Simulation summary

Within harmonic transition-state theory on r2SCAN+rVV10//rev-vdW-DF2, the dissociation of adsorbed Si₂H₆ into 2 adsorbed SiH₃ on Mo(110) with 2.9 preadsorbed (CH₃)₃CN per nm² (supercell area of 1.75 nm²) (remark: the same calculation in rev-vdW-DF2 missed its lab check on clean surfaces' barriers; it may split as it lands; the path may rise further; only an estimate, as no saddle converged) is found to have a log10 k_fwd (s⁻¹) at 200 °C of 8.9, a log10 k_fwd (s⁻¹) at 300 °C of 9.3 and a log10 k_fwd (s⁻¹) at 400 °C of 9.5.
Within harmonic transition-state theory on rev-vdW-DF2, SiClN(CH₃)₂_ad → SiN(CH₃)₂_ad + Cl_ad on TiSi₂(021) (C49 phase, Si termination, axes b > c > a) (remark: this method missed its lab check on barriers) is found to have a log10 k_fwd (s⁻¹) at 200 °C of 8.2, a log10 k_fwd (s⁻¹) at 300 °C of 9.2, a log10 k_fwd (s⁻¹) at 400 °C of 10.0 and a log₁₀(k_−1/s⁻¹), reverse step, per site with θ = 1 for each reacting adsorbate, T = 300 °C of 3.4.
the elementary step cyclo[C(CHCH)CHCHCHCH]* + O* -> cyclo[C(CHC)CHCHCHCH]* + OH* on the Rh(111) surface was studied in harmonic transition-state theory on RPBE//rev-vdW-DF2, where its base-10 logarithm of the per-site forward rate constant in s⁻¹ at 200 °C and unit coverages equals 0.1, its base-10 logarithm of the per-site forward rate constant in s⁻¹ at 300 °C and unit coverages equals 2.4, its base-10 logarithm of the per-site forward rate constant in s⁻¹ at 400 °C and unit coverages equals 4.1 and its log₁₀(k_−1/s⁻¹), reverse step, per site with θ = 1 for each reacting adsorbate, T = 300 °C equals 4.6.
Al(C₂H₅)* → Al* + C₂H₅* on the Al/Co-terminated CoAl(110) surface was studied in harmonic transition-state theory on r2SCAN+rVV10//rev-vdW-DF2 (remark: the same calculation in rev-vdW-DF2 missed its lab check on barriers; the slab's lower magnetic state isn't used), where its log10 k_fwd (s⁻¹) at 200 °C equals -1.8, its log10 k_fwd (s⁻¹) at 300 °C equals 0.6, its log10 k_fwd (s⁻¹) at 400 °C equals 2.3 and its log₁₀(k_−1/s⁻¹), reverse step, per site with θ = 1 for each reacting adsorbate, T = 300 °C equals 5.7.
the reaction Sc(Cp)* → Sc(cyclo[CCHCHCHCH])* + H* on Al/Sc-terminated Al3Sc(111) precovered with 13.8 Al per nm² (supercell area of 1.16 nm²) was studied in harmonic transition-state theory on r2SCAN+rVV10//rev-vdW-DF2 (remark: the same calculation in rev-vdW-DF2 missed its lab check on clean surfaces' barriers), where its log10 k_fwd (s⁻¹) at 200 °C equals -3.8, its log10 k_fwd (s⁻¹) at 300 °C equals -1.0 and its log10 k_fwd (s⁻¹) at 400 °C equals 1.0.
the reaction RuCl* → Ru* + Cl* on Ru/Si-terminated CsCl-type RuSi(110) was studied in harmonic transition-state theory on optB88-vdW//rev-vdW-DF2 (remark: the same calculation in rev-vdW-DF2 missed its lab check on barriers), where its log10 k_fwd (s⁻¹) at 200 °C equals 3.4, its log10 k_fwd (s⁻¹) at 300 °C equals 5.0, its log10 k_fwd (s⁻¹) at 400 °C equals 6.1 and its log₁₀(k_−1/s⁻¹), reverse step, per site with θ = 1 for each reacting adsorbate, T = 300 °C equals 12.2.
the elementary step CHOH* → CH* + OH* on IrAl(110) with mixed Al/Ir termination was studied in harmonic transition-state theory on rev-vdW-DF2 (remark: this method missed its lab check on barriers), where its log10 k_fwd (s⁻¹) at 200 °C equals 8.4, its log10 k_fwd (s⁻¹) at 300 °C equals 9.2, its log10 k_fwd (s⁻¹) at 400 °C equals 9.7 and its log₁₀(k_−1/s⁻¹), reverse step, per site with θ = 1 for each reacting adsorbate, T = 300 °C equals 6.6.
the reaction CH3CH(CH3)NC(CH3)NC(CH)CH3* → CH3CH(CH3)NC(CH3)N* + CH3CCH* on Co/Si-terminated CoSi(100) was studied in harmonic transition-state theory on optB88-vdW//rev-vdW-DF2 (remark: the same calculation in rev-vdW-DF2 missed its lab check on barriers), where its log10 k_fwd (s⁻¹) at 200 °C equals 9.1, its log10 k_fwd (s⁻¹) at 300 °C equals 9.9, its log10 k_fwd (s⁻¹) at 400 °C equals 10.5 and its log₁₀(k_−1/s⁻¹), reverse step, per site with θ = 1 for each reacting adsorbate, T = 300 °C equals 7.4.
Within harmonic transition-state theory on rev-vdW-DF2, the reaction ZrCl4* + Si* → ZrCl3* + SiCl* on Si-terminated ZrSi2(021) (axes c < a < b) (remark: this method missed its lab check on barriers) is found to have a base-10 logarithm of the per-site forward rate constant in s⁻¹ at 200 °C and unit coverages of 5.7, a base-10 logarithm of the per-site forward rate constant in s⁻¹ at 300 °C and unit coverages of 6.9, a base-10 logarithm of the per-site forward rate constant in s⁻¹ at 400 °C and unit coverages of 7.8 and a log₁₀(k_−1/s⁻¹), reverse step, per site with θ = 1 for each reacting adsorbate, T = 300 °C of 3.8.
the elementary step cyclo[C(CHCH₂)CH(O)CHCHCHCH]* + O* -> cyclo[C(CHCH)CH(O)CHCHCHCH]* + OH* on the Ru(101̄5) surface was studied in harmonic transition-state theory on r2SCAN+rVV10//rev-vdW-DF2 (remark: the same calculation in rev-vdW-DF2 missed its lab check on barriers), where its base-10 logarithm of the per-site forward rate constant in s⁻¹ at 200 °C and unit coverages equals -3.9, its base-10 logarithm of the per-site forward rate constant in s⁻¹ at 300 °C and unit coverages equals -1.0, its base-10 logarithm of the per-site forward rate constant in s⁻¹ at 400 °C and unit coverages equals 1.0 and its log₁₀(k_−1/s⁻¹), reverse step, per site with θ = 1 for each reacting adsorbate, T = 300 °C equals -0.1.
the reaction Ti(CH3CH(CH2)CH3)F3* + H* → TiF3* + CH3CH(CH3)CH3* on Al-terminated γ-TiAl(110) was studied in harmonic transition-state theory on RPBE//rev-vdW-DF2 (remark: a much lower path may exist), where its base-10 logarithm of the per-site forward rate constant in s⁻¹ at 200 °C and unit coverages equals 2.6, its base-10 logarithm of the per-site forward rate constant in s⁻¹ at 300 °C and unit coverages equals 4.5 and its base-10 logarithm of the per-site forward rate constant in s⁻¹ at 400 °C and unit coverages equals 5.9.
SiH₃CH₂CHCH₂* → SiH₂CH₂CHCH₂* + H* on the Si-terminated NiSi₂(111) surface was studied in harmonic transition-state theory on optB88-vdW//rev-vdW-DF2 (remark: the same calculation in rev-vdW-DF2 missed its lab check on barriers), where its log10 k_fwd (s⁻¹) at 200 °C equals 4.1, its log10 k_fwd (s⁻¹) at 300 °C equals 5.5, its log10 k_fwd (s⁻¹) at 400 °C equals 6.4, its log₁₀(k_−1/s⁻¹), reverse step, per site with θ = 1 for each reacting adsorbate, T = 300 °C equals 0.7 and its log10 of the reactive uptake coefficient per gas-surface collision at T = 300 °C equals -3.5.
Within harmonic transition-state theory on RPBE//rev-vdW-DF2, the reaction Ni(Cp)* → Ni(cyclo[CCHCHCHCH])* + H* on Ni/Si-terminated NiSi(111) (remark: a much lower path may exist) is found to have a log10 k_fwd (s⁻¹) at 200 °C of -6.0, a log10 k_fwd (s⁻¹) at 300 °C of -2.8, a log10 k_fwd (s⁻¹) at 400 °C of -0.6 and a log₁₀(k_−1/s⁻¹), reverse step, per site with θ = 1 for each reacting adsorbate, T = 300 °C of -3.2.
the reaction (MeCp)* → cyclo[C(CH2)CHCHCHCH]* + H* on Ir(111) was studied in harmonic transition-state theory on RPBE//rev-vdW-DF2, where its log10 k_fwd (s⁻¹) at 200 °C equals 7.5, its log10 k_fwd (s⁻¹) at 300 °C equals 8.5, its log10 k_fwd (s⁻¹) at 400 °C equals 9.3 and its log₁₀(k_−1/s⁻¹), reverse step, per site with θ = 1 for each reacting adsorbate, T = 300 °C equals 4.8.
Within harmonic transition-state theory on optB88-vdW//rev-vdW-DF2, the reaction SiClN(CH3)2* → N(CH3)2* + SiCl* on Si-terminated PtSi(011) (axes b < a < c) (remark: the same calculation in rev-vdW-DF2 missed its lab check on barriers) is found to have a log10 k_fwd (s⁻¹) at 200 °C of 8.2, a log10 k_fwd (s⁻¹) at 300 °C of 9.1, a log10 k_fwd (s⁻¹) at 400 °C of 9.7 and a log₁₀(k_−1/s⁻¹), reverse step, per site with θ = 1 for each reacting adsorbate, T = 300 °C of 6.8.
Within harmonic transition-state theory on RPBE//rev-vdW-DF2, H atom transfer from adsorbed SiH₂N(CH₃)₂ to the Si-terminated (112) surface of tetragonal MoSi₂, leaving SiHN(CH₃)₂* is found to have a log10 k_fwd (s⁻¹) at 200 °C of 7.3, a log10 k_fwd (s⁻¹) at 300 °C of 8.4 and a log10 k_fwd (s⁻¹) at 400 °C of 9.1.